Computed values

| crystal | space group | theory | bulk modulus B [GPa] | experiment |
|---|---|---|---|---|
| Rb2HgH4 | P21/m | DFT (r2SCAN) | 8 | - |
| Zr5PdGe2 | Cmcm | DFT (r2SCAN) | 125 | - |
| tetragonal MoAg<sub>55</sub>Al<sub>8</sub> | P4/mmm, No. 123 | DFT (r2SCAN) | 107 | - |
| Cs2CaF4 | I4/mmm | DFT (r2SCAN) | 38 | - |
| orthorhombic CaC<sub>4</sub> | Cmcm, No. 63 | DFT (r2SCAN) | 109 | - |
| orthorhombic Rb<sub>2</sub>PbBr<sub>4</sub> | Pbam, No. 55 | r2SCAN+rVV10 | 17 | - |
| monoclinic Ca<sub>2</sub>AlSbO<sub>6</sub> | P2<sub>1</sub>/c, No. 14 | DFT (r2SCAN) | 183 | - |
| CsCuTiSeS2 | Cmcm | r2SCAN+rVV10 | 45 | - |
| cubic KWO<sub>3</sub> | Pm-3m, No. 221 | r2SCAN+U | 205 | - |
| X1 phase Y<sub>2</sub>SiO<sub>5</sub> | - | DFT (r2SCAN) | 151 | Y2SiO5 (X2, C2/c): bulk modulus = 108 GPa (ceramic) |
| tetragonal TiPt<sub>6</sub>Sn | P4/mmm, No. 123 | DFT (r2SCAN) | 234 | - |
| Sc3Cu4Au | P4/mmm | DFT (r2SCAN) | 113 | - |
| monoclinic (COS)(CO<sub>2</sub>)<sub>5</sub> | P2<sub>1</sub>, No. 4 | r2SCAN+rVV10 | 10 | - |
| trigonal K<sub>3</sub>Zr<sub>8</sub>O<sub>8</sub>N<sub>4</sub> | P-3m1, No. 164 | DFT (r2SCAN) | 124 | - |
| orthorhombic Ti<sub>3</sub>GeO<sub>8</sub> | C222, No. 21 | DFT (r2SCAN) | 200 | - |
| tetragonal CsBa<sub>3</sub>(CN<sub>2</sub>)(N<sub>3</sub>)F<sub>4</sub> | P-42m, No. 111 | r2SCAN+rVV10 | 45 | - |
| FeCoAs | P-62m | DFT (r2SCAN) | 161 | - |
| monoclinic ordered Hf<sub>0.5</sub>Zr<sub>0.5</sub>I<sub>4</sub> | C2, No. 5 | DFT (r2SCAN) | 6 | - |
| KNaNi2Rh2AlSi3 | P4/nmm | r2SCAN+rVV10 | 31 | - |
| Pd3PtAs8 | R-3 | r2SCAN+rVV10 | 135 | - |
| hexagonal MgO | P6<sub>3</sub>/mmc, No. 194 | DFT (r2SCAN) | 164 | MgO (Fm-3m): bulk modulus = 163 GPa (300 K, adiabatic) |
| As2Se2S | C2/m | r2SCAN+D4 | 26 | - |
| Mg3ZnO4 | C2/m | DFT (r2SCAN) | 173 | - |
| tetragonal Sc<sub>2</sub>TiTa<sub>2</sub>S | P4/nmm, No. 129 | DFT (PBEsol) | 100 | - |